- monoclinic HfO2(-111) fluorinated to 18.3 F atoms/nm², surface Hf atom (bonded to 4 F and 4 O; 2.2 Å below the adsorbate-free surface's top heavy atom) beside intact adsorbed SiH2(NHtBu)2, θ = 0.76 nm⁻²: PBEsol ΔSCF on r2SCAN+rVV10 geometries (remark: its lab check passed, but had no case like this; the surface is metastable, as it has a lower form; its calibration, in a metal, may not carry over; a bond of the surface opens; less sure, as electrons probably drifted into a level that the hole pulls down; less sure for a transition metal in a compound) core-level Hf 4f7/2 binding energy (from the vacuum level of the adsorbate-free surface, calibrated to one measured line) 24.28 eV